| Formula | Symmetry | System | Method | Remark | Result | experiment |
|---|---|---|---|---|---|---|
| CsNa₂InCl₆ | No. 146 | - | LDA | - | mean atomic volume 26 Å³ per atom | - |
| strontium tin oxide (SrSnO₃) | No. 63 | -0.8% uniaxial strain along [100] | r²SCAN | - | lattice parameter a 3.162 Å; length of lattice vector b 10.80 Å; lattice parameter c 7.711 Å; mass density 6.415 g/cm³; average nearest-neighbor distance 2.166 Å; shortest Sr nearest-neighbour distance 2.487 Å | unstrained SrSnO3 (perovskite, Pnma): density 6.434 g/cm³ (from unit-cell volume) |
| Cd₂GeSiAs₄ | No. 82 | at 3 GPa | HSE06 | - | mean atomic volume 24 Å³ per atom | - |
| BeS | P42/mnm | - | PET-OMAD-S (machine-learned potential) | - | elastic stiffness coefficient c44 52.48 GPa; Poisson's ratio (Voigt–Reuss–Hill average) 0.276; polycrystalline longitudinal sound velocity 7.901 km/s; v_t (polycrystal) 4.392 km/s; Debye temperature from elastic constants 592.6 K | - |
| Al₄BSb₅ | No. 160 | - | revTPSS | - | calculated band-gap energy 0.0 eV | - |
| Cs2AgAs | Cmcm | - | HISS+SOC | - | calculated band-gap energy 1.8 eV | - |
| WMo₂STe₃Se₂ | No. 8 | +1.5% biaxial strain in the (001) plane | RS-DDH | - | calculated E_g^dir 1.545 eV | - |
| PbCd3S4 | Cm | on the lattice of PbCd3Se4 | PET-OMAD-S (machine-learned potential) | without LO-TO splitting | highest optical phonon frequency at Γ 263 cm^-1 | - |